First-principles data

At the transition-state theory on rev-vdW-DF2//r2SCAN+rVV10 level, the reaction C8H11O3Si* + H2 → C8H12O3Si + H* at a full inhibitor layer of trimethoxy(phenyl)silane (bound by SiPh(OMe)3 + H* → SiC8H11O2* + CH4O; 1.8 per nm²) on a-Al<sub>2</sub>O<sub>3</sub> slab with 7.2 surface OH per nm² (1.11 nm² cell, gas at 10 Pa) (remark: r2SCAN+rVV10 missed its lab check on layers' densities and losses; crowded by its periodic images; one patch of a glass that a learned potential made; other bonds change too; the slab has a lower form; with estimated vibrations) shows a log10 of the reverse rate constant in s⁻¹ (250 °C) of 10.2.
At the r2SCAN+rVV10 level, the reaction [C2H5O]* + Hf(NEtMe)4 → NEtMe* + [C2H5O]Hf(NEtMe)3 (Hf(NEtMe)4 = tetrakis(ethylmethylamido)hafnium) at a full inhibitor layer of ethanol (bound by EtOH + OH* → C2H5O* + H2O; 5.9 per nm²) on a-HfO<sub>2</sub> slab with 6.7 surface OH per nm² (1.19 nm² cell) (remark: not checked against measurements; one patch of a glass that a learned potential made) shows a reaction energy (from the separated reactants to the adsorbed products) of -0.18 eV and a reaction energy (from the separated reactants to the separated products) of 0.41 eV.
According to transition-state theory on optB88-vdW//r2SCAN+rVV10, the reaction [C2H3O2]* + TiCl4 → Cl* + [C2H3O2]TiCl3* at a full inhibitor layer of acetic acid (bound by AcOH → C2H3O2* + ½ H2; 7.6 per nm²), less one molecule per cell, on bare Ru(0001) (1.57 nm² cell, gas at 10 Pa) (remark: not checked against measurements; from a constrained structure, not a true saddle; with estimated vibrations) has a Arrhenius activation energy of the reaction from the adsorbed state (250 °C) of 0.42 eV, a log10 of the rate constant of the reaction from the adsorbed state in s⁻¹ (250 °C) of 7.7, a log10 of the reverse rate constant in s⁻¹ (250 °C) of 0.8 and a log10 of the forward rate per site in s⁻¹, ignoring the reverse reaction (250 °C) of 1.7.
According to transition-state theory on optB88-vdW//r2SCAN+rVV10, H2 adsorbed on a full inhibitor layer of ethanethiol (bound by EtSH → C2H5S* + ½ H2; 6.1 per nm²) on clean W(110) surface (1.48 nm² cell) (remark: r2SCAN+rVV10 missed its lab check on layers' densities and losses) has a log10 of the rate constant of molecular desorption in s⁻¹ (150 °C) of 11.3, a log10 of the rate constant of molecular desorption in s⁻¹ (250 °C) of 11.2, a log10 of the rate constant of molecular desorption in s⁻¹ (350 °C) of 11.2 and a log10 of the rate constant of molecular desorption in s⁻¹ (450 °C) of 11.1.
At the transition-state theory on r2SCAN+rVV10 level, (cyclopentadienyl)tris(dimethylamido)hafnium adsorbed on Si-H/NH-terminated β-Si<sub>3</sub>N<sub>4</sub>(0001) (6.0 and 6.0 nm⁻², respectively) (1.50 nm² cell) (remark: not checked against measurements) shows a Arrhenius activation energy of molecular desorption (250 °C) of 0.67 eV, a log10 of the prefactor of molecular desorption in s⁻¹ (250 °C) of 18.7, a log10 of the rate constant of molecular desorption in s⁻¹ (150 °C) of 10.7 and a log10 of the rate constant of molecular desorption in s⁻¹ (250 °C) of 12.2.
At the r2SCAN+rVV10 level, the reaction RuO4 → RuO3* + O* at a full inhibitor layer of 1-octanethiol (bound by OctSH → C8H17S* + ½ H2; 6.1 per nm²), less one molecule per cell, on bare Cu(111) (1.48 nm² cell) (remark: not checked against measurements; an unconfirmed saddle; its electronic state is in doubt) shows a transition-state energy (relative to the separated reactants) of -2.65 eV, an activation barrier (from the adsorbed state) of 0.53 eV and a shift of the transition-state energy by the inhibitor (inhibited less uninhibited surface, each at its best site) of 0.16 eV.
According to r2SCAN+rVV10, the reaction O-H* + Ru(C6H6)(chd) → O-Ru(chd)(C6H6·H)* (Ru(C6H6)(chd) = (benzene)(1,3-cyclohexadiene)ruthenium) on H/O/TiN(111) with a full O layer on the next-layer N sites and an H:O ratio of 1:3, H sitting on O (0.93 nm² cell) has a length of the new H-C bond in the product of 1.09 Å and a length of the new Ru-O bond in the product of 2.23 Å.
According to transition-state theory on r2SCAN+rVV10, H2 adsorbed on a full inhibitor layer of dichlorodimethylsilane (bound by SiMe2Cl2 + H* → SiC2H6Cl* + HCl; 2.8 per nm²) on amorphous SiO2 with 4.1 OH per nm² (1.45 nm² cell, gas at 10 Pa) (remark: this method missed its lab check on layers' densities and losses; one patch of a glass that a learned potential made; the slab has a lower form) has a log10 of the equilibrium fractional coverage by the intact molecule, ignoring reactions (250 °C) of -7.7.
At the transition-state theory on r2SCAN+rVV10 level, the reaction Ge-H* + Si3H8 → Ge-SiH2(SiH3)* + SiH4 on Si<sub>0.5</sub>Ge<sub>0.5</sub>(100)(2×1) at 1 ML H coverage (one H on each dimer atom) (1.22 nm² cell, gas at 10 Pa) (remark: this method missed its lab check on sticking probabilities; one random arrangement of the alloy; with estimated vibrations) shows a log10 of the net rate per site in s⁻¹, ignoring competing reactions (150 °C) of -20.0, a log10 of the net rate per site in s⁻¹, ignoring competing reactions (250 °C) of -16.3, a log10 of the net rate per site in s⁻¹, ignoring competing reactions (350 °C) of -13.7 and a log10 of the net rate per site in s⁻¹, ignoring competing reactions (450 °C) of -11.8.
According to transition-state theory on r2SCAN+rVV10 (no better than guessing on published processes), the initial uptake of dimethylbis(methylcyclopentadienyl)hafnium with no inhibitor on bare Cu(111) as against amorphous TiO<sub>2</sub> with 4.1 × 10¹⁴ OH/cm² (precursor at 10 Pa) (remark: this method missed its lab check on sticking probabilities; first steps on ideal surfaces, not a film's selectivity; one patch of a glass that a learned potential made; the limits are for a further step that takes 1 s or no time; this approach missed its lab check on selectivity; uptake on Cu(111) may be too high) has a lower limit of log10 of the uptake rate on Cu(111) over that on TiO2 (150 °C) of -4.6, a lower limit of log10 of the uptake rate on Cu(111) over that on TiO2 (250 °C) of -4.6, a lower limit of log10 of the uptake rate on Cu(111) over that on TiO2 (350 °C) of -4.4, a upper limit of log10 of the uptake rate on Cu(111) over that on TiO2 (150 °C) of 0.0, a upper limit of log10 of the uptake rate on Cu(111) over that on TiO2 (250 °C) of -2.1 and a upper limit of log10 of the uptake rate on Cu(111) over that on TiO2 (350 °C) of -2.6.
According to r2SCAN+rVV10, the reaction Co(C5H5)* + H2 → CoH(C5H5)* + H* (with that H on an atom that held the fragment) on Cu2O(100) with 5.6 bridging OH per nm² (a model of copper's native oxide), carrying the product of O-H* + CoCp2 → O-Co(C5H5)* + CpH (1.43 nm² cell) (remark: not checked against measurements; the precursor's own reaction is doubtful) has a reaction energy (from the separated reactants to the adsorbed products, with the surface annealed) of -0.63 eV.
According to optB88-vdW//r2SCAN+rVV10, the reaction Ru(tmm)(CO)3 → RuC6H6O2* + CO* (Ru(tmm)(CO)3 = tricarbonyl(trimethylenemethane)ruthenium) at a full inhibitor layer of (dimethylamino)trimethylsilane (bound by SiMe3(NMe2) → SiC3H9* + C2H6N*; 1.1 per nm²), less one molecule per cell, on Mo(110)-(2×1)-O (0.5 ML, threefold hollow sites) (1.82 nm² cell) (remark: not checked against measurements; from a constrained structure, not a true saddle) has a transition-state energy (relative to the separated reactants) of -0.64 eV and a shift of the transition-state energy by the inhibitor (inhibited less uninhibited surface, each at its best site) of -0.23 eV.
At the r2SCAN+rVV10 level, the reaction Hf(MeCp)2Me(OMe) → Hf(MeCp)2Me* + OMe* (Hf(MeCp)2Me(OMe) = methoxo(methyl)bis(methylcyclopentadienyl)hafnium) on bare C54-TiSi2(001) (1.57 nm² cell) (remark: not checked against measurements; other bonds change too; the slab has a lower form) shows a reaction energy (from the separated reactants to the adsorbed products, with the surface annealed) of -2.05 eV.
At the rev-vdW-DF2//r2SCAN+rVV10 level, the reaction MoOCl3* + H2 → MoHOCl2* + HCl on amorphous MoO3 with 4.1 OH per nm² (a model of molybdenum's native oxide), carrying the product of MoOCl4 → MoOCl3* + Cl* (1.46 nm² cell) (remark: not checked against measurements; a higher saddle may lie on the way; a lower path may exist; one patch of a glass that a learned potential made; the precursor's own reaction is doubtful) shows an activation barrier (from the adsorbed state) of 1.37 eV and a transition-state energy (relative to the separated reactants) of 1.35 eV.
According to transition-state theory on ωB97M-V//r2SCAN+rVV10, the reaction [C4H9S]* + Hf(NMe2)4 → NMe2* + [C4H9S]Hf(NMe2)3 (Hf(NMe2)4 = tetrakis(dimethylamido)hafnium) at a full inhibitor layer of butanethiol (bound by BuSH + NH2* → C4H9S* + NH3; 3.4 per nm²) on Si(100)-(2×1), with one NH2 and one H on each dimer, and every NH2 on the same side of the row (1.18 nm² cell, gas at 10 Pa) (remark: not checked against measurements; with estimated vibrations) has a log10 of the net rate per site in s⁻¹, ignoring competing reactions (150 °C) of -22.1, a log10 of the net rate per site in s⁻¹, ignoring competing reactions (250 °C) of -18.9 and a log10 of the net rate per site in s⁻¹, ignoring competing reactions (350 °C) of -16.7.